DFT results

Cr₂F₈FePb in P-1 by r2SCAN+U → principal component of the electric field gradient at the lead site -14.4 ×10²¹ V/m², ηQ(Pb) 0.92, principal component of the electric field gradient at the iron site 16.9 ×10²¹ V/m², ηQ(Fe) 0.29, principal component of the electric field gradient at the chromium site 1.22 ×10²¹ V/m², ηQ(Cr) 0.18
NbPt₆Ti in P4/mmm by DFT-r2SCAN → principal component of the electric field gradient at the titanium site -0.83 ×10²¹ V/m², ηQ(Ti) 0.00, Ti quadrupolar coupling constant CQ (absolute value) 4.94 MHz, highest nuclear quadrupole resonance frequency of titanium 1.06 MHz, principal component of the electric field gradient at the niobium site 0.93 ×10²¹ V/m², ηQ(Nb) 0.00
AgAu₄Sb in Cmmm by DFT-r2SCAN → principal component of the electric field gradient at the silver site -4.70 ×10²¹ V/m², ηQ(Ag) 0.54, principal component of the electric field gradient at the antimony site 1.20 ×10²¹ V/m², ηQ(Sb) 0.24, Sb quadrupolar coupling constant CQ (absolute value) 15.7 MHz, highest nuclear quadrupole resonance frequency of antimony 4.67 MHz
Ba2Zr3O8 in C2/m by DFT-r2SCAN → principal component of the electric field gradient at the barium site -12.9 ×10²¹ V/m², ηQ(Ba) 0.33, Ba quadrupolar coupling constant CQ (absolute value) 73.4 MHz, highest nuclear quadrupole resonance frequency of barium 37.4 MHz
CsNa4Br5 in C2/m by r2SCAN+rVV10 → principal component of the electric field gradient at the cesium site -9.85 ×10²¹ V/m², ηQ(Cs) 0.57, Cs quadrupolar coupling constant CQ (absolute value) 0.817 MHz, highest nuclear quadrupole resonance frequency of cesium 0.169 MHz
F₆NiRu in R-3 by r2SCAN+U → principal component of the electric field gradient at the nickel site -1.83 ×10²¹ V/m², ηQ(Ni) 0.44, Ni quadrupolar coupling constant CQ (absolute value) 7.17 MHz, highest nuclear quadrupole resonance frequency of nickel 3.70 MHz, principal component of the electric field gradient at the ruthenium site 24.5 ×10²¹ V/m², ηQ(Ru) 0.04
Sc4CoRu2Ga in R-3m by DFT-r2SCAN → principal component of the electric field gradient at the cobalt site 0.87 ×10²¹ V/m², ηQ(Co) 0.06, Co quadrupolar coupling constant CQ (absolute value) 8.82 MHz, highest nuclear quadrupole resonance frequency of cobalt 1.89 MHz, principal component of the electric field gradient at the ruthenium site -0.99 ×10²¹ V/m², ηQ(Ru) 0.36
CsCmS4 in P4/nbm by r2SCAN+rVV10 → principal component of the electric field gradient at the cesium site -12.4 ×10²¹ V/m², ηQ(Cs) 0.00, Cs quadrupolar coupling constant CQ (absolute value) 1.03 MHz, highest nuclear quadrupole resonance frequency of cesium 0.221 MHz, principal component of the electric field gradient at the sulfur site 25.6 ×10²¹ V/m², ηQ(S) 0.05